Computed values

According to r2SCAN+U, Cu1 Mn2 O24 P6 V3 (P1, triclinic) has an electron effective mass of 35.00 m_e.

According to r2SCAN meta-GGA, K1 Na1 O2 Zn1 (C2/c, monoclinic) has an electron effective mass of 0.38 m_e.

According to r2SCAN+rVV10, C5H3Br2N (Pnma, orthorhombic) has an electron effective mass of 3.80 m_e.

According to r2SCAN+rVV10, Be1 Cs1 Pu1 Se3 (P21/m, monoclinic) has an electron effective mass of 21.00 m_e.

According to r2SCAN+rVV10, Se5 Sm2 U1 (Pnma, orthorhombic) has an electron effective mass of 1.50 m_e.

At the r2SCAN meta-GGA level, Cl1 Cu1 La1 Nb2 O7 (P4/mmm, tetragonal) shows an electron effective mass of 3.20 m_e.

According to r2SCAN+U, Ba2MnSi2O7 (P42/mnm) has an electron effective mass of 0.51 m_e.

At the r2SCAN meta-GGA level, AcSnF7 (P21) shows an electron effective mass of 0.73 m_e.